V_O-Ga_Zr in monoclinic ZrO2 (charge -2, spin 1/2, on the O site with 3 Zr at a mean 2.09 Å, about C1 symmetry, nucleus: Zr with 7 O at 2.09 to 2.27 Å, 3.36 Å from the atom with the most spin) was studied in HSE06 (remark: hardly checked against measurements for such a metal; much of the isotropic part may be the PAW potential's error; the isotropic part is numerically unsure by about 3 MHz; the orbital term is left out, and may be large; the isotropic part lacks core polarization), where its zirconium-91 principal hyperfine coupling (smallest in magnitude) equals 10.1 MHz, its ⁹¹Zr hyperfine interaction tensor eigenvalue of second-largest magnitude equals 18.3 MHz and its A(⁹¹Zr) principal value (largest in magnitude) equals 20.8 MHz.